Calculated properties

Task: estimate the ωB97X-D3(BJ) result for the product complex of the gas-phase silylation RhCl(PF3)2 + Si2H6 → Rh(SiH3)(PF3)2 + SiH3Cl (singlet).
Answer: MBO of the extra P–Si bond between the two reactants 0.13 and total Hirshfeld charge of the reactant 1 fragment 0.13 e